DFT results

At the r2SCAN level, Zr4TiIn5 (P4/mmm) shows a plasma frequency of 4.12 eV, an rms Fermi velocity ⟨v_F²⟩^(1/2) of 5.16 ×10⁵ m/s, a bulk resistivity × electron mean free path of 16.3 ×10⁻¹⁶ Ω m², a smallest intraband plasma frequency of 1.69 eV, a maximum plasma frequency of 4.90 eV and a figure of merit ρλ along the optimal transport axis of 11.6 ×10⁻¹⁶ Ω m².
According to r2SCAN+rVV10, Cd5O6H2 (P-3m1, trigonal) has a first-neighbor distance r(O–H) of 0.96 angstrom and a first-neighbor distance r(Cd–O) of 2.27 angstrom.